Simulation summary

With PET-OMAD-S (machine-learned potential), we obtain for AuAgRb8Br6 (space group No. 71) (remark: without LO-TO splitting) a highest Γ-point phonon frequency of 89 cm-1.
Calculations on SnNa2Br4 (space group No. 65) with GGA-PBEsol (remark: without LO-TO splitting) yield a highest Γ-point phonon frequency of 182 cm-1.
Calculations on GaNb4O8 (space group No. 216) with MACE-MPA-0 (machine-learned potential) (remark: without LO-TO splitting) yield a highest Γ-point phonon frequency of 576 cm-1.
With GGA-PBEsol, we obtain for CdRb4As2 (space group No. 166) (remark: without LO-TO splitting) a highest Γ-point phonon frequency of 254 cm-1.
Calculations on CdPdSr2 (space group No. 123) with GGA-PBEsol (remark: without LO-TO splitting) yield a highest Γ-point phonon frequency of 137 cm-1.
Calculations on Sn5AgCo4 (space group No. 123) with r²SCAN (remark: doubtful; without LO-TO splitting) yield a highest Γ-point phonon frequency of 201 cm-1.
With Stillinger-Weber (force field), we obtain for ZnHg3Cd2S6 (space group No. 8) (remark: without LO-TO splitting) a highest Γ-point phonon frequency of 418 cm-1.
Calculations on FeHfSi (space group No. 129) with HISS (remark: without LO-TO splitting) yield a highest Γ-point phonon frequency of 429 cm-1.
Calculations on Cu5Pt3 (space group P4/mmm) with SevenNet-l3i5 (machine-learned potential) (remark: without LO-TO splitting) yield a highest Γ-point phonon frequency of 212 cm-1.
Calculations on AgCo7 (space group No. 225) with MACE-MPA-0 (machine-learned potential) (remark: without LO-TO splitting) yield a highest Γ-point phonon frequency of 275 cm-1.
With SevenNet-l3i5 (machine-learned potential), we obtain for CoTiZrSi2 (space group No. 119) (remark: without LO-TO splitting) a highest Γ-point phonon frequency of 449 cm-1.
Calculations on PuRh3 (space group Pm-3m) with GGA-PBEsol (remark: without LO-TO splitting) yield a highest Γ-point phonon frequency of 178 cm-1.
Calculations on AuAg3Ti3 (space group No. 65) with MACE-MPA-0 (machine-learned potential) (remark: without LO-TO splitting) yield a highest Γ-point phonon frequency of 268 cm-1.
Calculations on CoPt5Si3 (space group I-4m2) with PET-OMat-S (machine-learned potential) (remark: without LO-TO splitting) yield a highest Γ-point phonon frequency of 393 cm-1.
With GGA-PBEsol, we obtain for GaGe (space group No. 216) (remark: without LO-TO splitting) a highest Γ-point phonon frequency of 201 cm-1.
Calculations on Ni2CoHf3Si3 (space group No. 156) with SevenNet-0 (machine-learned potential) (remark: without LO-TO splitting) yield a highest Γ-point phonon frequency of 343 cm-1.